DFT results

We ran r2SCAN on orthorhombic SiC (carborundum) [Pbca, #61] and found that its net spin moment is 0.00 Bohr magnetons per atom.

When rhombohedral ordered LaGa0.5Al0.5O3 [R-3, #148] is calculated with r2SCAN, the crystal density is 6.88 g/cm^3, the ΔE vs. competing phases is 5 meV per atom and the cohesion energy is 6.41 eV/atom.

When a (0001)-oriented hexagonal intermetallic Mn2Ni3Ga surface [P6_3/mmc, #194] is calculated with r2SCAN, the E_surf is 1.90 J m⁻².

When hexagonal magnesium zinc molybdenum oxide MgZnMo3O8 [P6_3mc, #186] is calculated with r2SCAN, the crystal density is 5.91 g/cm^3 and the cohesion energy is 5.53 eV/atom.

When triclinic calcium molybdenum rhenium oxide Ca5Mo2Re6O32 [P-1, #2] is calculated with r2SCAN, the net spin moment is 0.00 Bohr magnetons per atom.

We ran r2SCAN+U on Cr2WO6 [Pbcn] and found that its G-modulus is 120 GPa and its Young's modulus (Y) is 305 GPa.

We ran r2SCAN on orthorhombic CsRbLiPO4 [Pnma, #62] and found that its net spin moment is 0.00 Bohr magnetons per atom.

We ran r2SCAN+D4 on the (100) surface of LaGeSe3 [P21/c] and found that its E_surf is 0.23 J m⁻².